According to DFT (r2SCAN), the (110) surface plane of Fe-Ni compound Fe5Ni3 (Cmmm, #65) (top layer Fe, then Ni and, on the other side, top layer FeNi, then Fe) has an average surface energy of the two slab faces of 2.41 J/m^2 and a half the trace of the mean surface stress tensor (tensile positive) of 1.1 N/m.